LDA (VWN) gives trigonal silicon diselenide [P-3m1] (biaxially strained by +2.25% in the (0001) plane) a calculated lowest direct bandgap of 1.056 eV.

HSE06 gives FeMoO4 [Cmcm] a largest atomic spin magnetic moment of 3.659 Bohr magnetons.